Simulation summary

Calculations on Sr3Ag2Sn7 (space group No. 10) with r²SCAN yield an avg. Bader vol. (Sr) of 20.7 Å³, an avg. Bader vol. (Ag) of 25.2 Å³ and an avg. Bader vol. (Sn) of 32.5 Å³.
Calculations on Ta2Te4O13 (space group P-1) with r²SCAN yield a NN Te–O separation of 1.86 Å and a NN Ta–O separation of 1.91 Å.
Calculations on Tc(SeO3)2 (space group P21/c) with r²SCAN yield a cell volume per atom of 16 Å3/atom.
Calculations on TlCa2PuBr8 (space group No. 10) with r²SCAN+U yield a 4p orbital population per Br atom (occupied states) of 5.5 and an occupied Br 4p band center relative to the valence band maximum of -2.12 eV.
Calculations on C18H16N2S2 (space group No. 2) with r²SCAN+rVV10 yield a 2p orbital population per C atom (occupied states) of 2.8, an occupied C 2p band center relative to the valence band maximum of -5.16 eV, a 1s orbital population per H atom (occupied states) of 0.6, an occupied H 1s band center relative to the valence band maximum of -5.58 eV, a 2p orbital population per N atom (occupied states) of 3.2 and an occupied N 2p band center relative to the valence band maximum of -3.87 eV.
Calculations on Hf4RhZn (space group No. 123) with r²SCAN yield a K0 of 135 GPa.
Calculations on AgTi4Se8 (space group R-3m) with r²SCAN yield a relative change in magnetic moment per unit volumetric strain, (dM/M)/(dV/V) of 3.37 and a K of 33.1 GPa.
With r²SCAN, we obtain for marcasite-type FeP2 (space group No. 58) a slope of Eg versus pressure of 4.8 meV/GPa, a theoretical bandgap volume deformation potential αV of -0.89 eV, a theoretical direct-gap volume deformation potential aV of -1.48 eV and a K of 185 GPa.
With r²SCAN, we obtain for BaCuAsS3 (space group Pbam) an electron effective mass mn* (density of states) of 0.93 m_e, a NC (300 K) of 2.2e+19 cm^-3, an energy separation between the two lowest conduction bands of 0.00 eV, a hole effective mass mp* of 2.5 m_e, a hole DOS effective mass of 4.2 m_e and an effective density of states for holes at room temperature of 2.2e+20 cm^-3.
Calculations on YNiZnGa2 (space group No. 119) with r²SCAN yield a N_4d(EF) of Y in states/(eV·Y atom) of 0.93, a N_3d(EF) of Ni in states/(eV·Ni atom) of 0.82, a N_3d(EF) of Zn in states/(eV·Zn atom) of 0.021, a N_4s(EF) of Ga in states/(eV·Ga atom) of 0.045 and a N_4p(EF) of Ga in states/(eV·Ga atom) of 0.40.
With r²SCAN+U, we obtain for Rb2NaCrF6 (space group Fm-3m) a slope of Eg versus pressure of 21.3 meV/GPa, a theoretical bandgap volume deformation potential αV of -1.04 eV, a theoretical direct-gap volume deformation potential aV of -1.04 eV, a relative change in magnetic moment per unit volumetric strain, (dM/M)/(dV/V) of 0.03 and a K of 48.8 GPa.
With r²SCAN, we obtain for Li2Ba2PuO6 (space group No. 166) an ab-plane effective electron mass of 27 m_e.
Calculations on MgMnAu6 (space group C2/m) with r²SCAN yield a N_3d(EF) of Mn in states/(eV·Mn atom) of 0.30 and a N_5d(EF) of Au in states/(eV·Au atom) of 0.073.